Simulation summary

Formula & System & Method & Remark & Harmonic vibrational wavenumber ν̃ [1/cm] & Harmonic band position after H → D exchange [1/cm] \\
\hline
SiO$_{2}$(101) (α-cristobalite, 4.9 single silanols/nm²) & band of the O-H stretch of weakly hydrogen-bonded OH bonded to Si (the lower in wavenumber of 2 such; one mode per cell) at the reacting site before the step O-H* + Hf(MeCp)2Me(OMe) → O-Hf(MeCp)2Me* + MeOH, cell area 1.6 nm² & r2SCAN+rVV10 & such values missed their lab check in r2SCAN+rVV10 & 3697 & 2693 \\